## (-111) surface of monoclinic HfO2, originally clean, then dosed with 10.7 HCl per nm², recoil ejection of HCl from the surface, HCl launched outward along the normal with 0.4301 eV, all its atoms at one velocity, no covalent anchoring, Cl sitting 2.95 Å lower than the highest atom, cell area 1.31 nm², 0 K, one run
r²SCAN molecular dynamics results
remark: may be off, as the trajectory didn't conserve energy well
sum of the sphere-projected local magnetic moments on the HCl at 34.3 fs: 0.00 μ_B
sum of the sphere-projected local magnetic moments on the HCl at 70.3 fs: 0.00 μ_B
sum of the sphere-projected local magnetic moments on the HCl at 107.8 fs: 0.00 μ_B
sum of the sphere-projected local magnetic moments on the HCl at 149.8 fs: 0.00 μ_B
sum of the sphere-projected local magnetic moments on the HCl at 194.8 fs: 0.00 μ_B
sum of the sphere-projected local magnetic moments on the HCl at 241.3 fs: 0.00 μ_B